DFT results

PhSH adsorbed on diamond(100)-(2×1), with one H on each dimer atom (coverage 0.99 per nm², intact) was studied in r²SCAN+rVV10, where its Bader net charge on the adsorbed molecule or its fragments equals 0.01 e and its vacuum-level change caused by the adsorbate equals 0.01 eV.
Within r²SCAN+rVV10, antipolar orthorhombic (Pbca) Hf$_{0.5}$Zr$_{0.5}$O$_{2}$ doped with 9.38 cat.% Be, charge-compensated by oxygen vacancies on 4.69% of the O sites (stress-free, one quasi-random Zr15Hf14Be3O61 cell) is found to have an effective coordination number around Be of 3.0, an average bond distance of Be to its bonded neighbors of 1.563 angstrom, an effective coordination number around Hf of 6.5, an average bond distance of Hf to its bonded neighbors of 2.116 angstrom, an effective coordination number around Zr of 6.6 and an average bond distance of Zr to its bonded neighbors of 2.141 angstrom.
Within r²SCAN+rVV10, chlorotrimethylsilane adsorbed on methylated amorphous SiO$_{2}$ with 2.8 × 10¹⁴ Si-CH$_{3}$/cm² and 1.4 × 10¹⁴ OH/cm² (SiOCH model) (1.45 nm² cell) (remark: one patch of a glass that a learned potential made; the slab may have a lower form) is found to have a change in the surface-normal dipole moment per cell on adsorption, positive if its positive end is on the vacuum side of 0.11 e Å, a zero-point energy (ZPE) contribution to the adsorption energy of 0.02 eV and an entropy change on adsorption (harmonic approximation, 250 °C, 1 bar) of -156 J/(mol K).
H interstitial near the nitrided SiO$_{2}$/4H-SiC interface on the polar faces (1.2 Å into the amorphous SiO2 from interface 2, the C face, (000-1), of 4H-SiC against nitrided SiO2, bonded to 1 N at charge +1, bonded to 1 O at charge -1) was studied in TASK (remark: one site in one model; shallow levels aren't counted; the H stays a proton, with its electrons on the stack's own atoms; its depth differs with its charge), where its most stable defect charge state at the valence-band edge of 4H-SiC equals 1 e and its stable defect charge in the n-type limit (E$_{F}$ = E$_{CBM}$) of 4H-SiC equals -1 e.
the aqueous cleavage of the Si-N bond of Si(OH)3-NHBH2 (a cluster model of SiBN) by water (helped by H3PO4) (3 further explicit waters, etchant at 1 mol/L, direct path with no adduct) was studied in ωB97M-V/SMD//B3LYP-D4 (remark: this method missed its lab check; ωB97M-V's Si-N barriers are far below those from measured etch rates), where its ΔE‡_elec(gas) contribution to ΔG‡ (25 °C) equals -29.8 kJ mol⁻¹, its contribution of implicit solvation to the free energy of activation at 25 °C equals 56.5 kJ mol⁻¹, its ΔZPE term of the free-energy barrier ΔG‡ at 25 °C equals 12.0 kJ mol⁻¹, its finite-temperature enthalpy correction to the Gibbs free energy barrier (without ZPVE) at 25 °C equals -0.1 kJ mol⁻¹ and its −TΔS contribution to ΔG‡ at 25 °C equals 54.4 kJ mol⁻¹.
Al–N bond cleavage in Al(OH)$_{2}$(H$_{2}$O)-NHAl(OH)$_{2}$(H$_{2}$O) (a cluster model of AlN) by HBr in aqueous solution (3 further explicit waters, etchant at 1 mol/L, its parts already together, direct path with no adduct) was studied in LC-ωPBE-D3(BJ)/SMD//B3LYP-D4 (remark: this method missed its lab check; the change with temperature is unreliable; the metal has fewer neighbors than in many solids, so may react far more easily than its film; the metal may hold too few waters; ωB97M-V's barriers on metals are below measured ones; forms with a further bridge, which can be much lower, were left out), where its log10 of the pseudo-first-order Eyring rate constant per bond in s⁻¹ at 80 °C and 1 mol/L preassociated etchant equals 2.9.
the reaction NiO(Cp)* → NiO* + (Cp)* on Ni(111) was studied in optB88-vdW//rev-vdW-DF2 (remark: this method puts whole depositions too far uphill), where its reaction energy with each species adsorbed separately equals 0.24 eV.
Within r²SCAN + Boltzmann transport with a constant mean free path, Lu3Os [Pnma] (r2SCAN structure, axes c < a < b) (remark: not checked against measurements) is found to have an orbital MR (B ⊥ I, Bλ = 100 T nm, three-axis average) of 3.6 %, an orbital MR (B ⊥ I, Bλ = 1000 T nm, three-axis average) of 88 %, an orbital contribution to the longitudinal magnetoresistance at Bλ = 100 T nm, averaged over x, y and z of 2.1 % and an orbital contribution to the longitudinal magnetoresistance at Bλ = 1000 T nm, averaged over x, y and z of 43 %.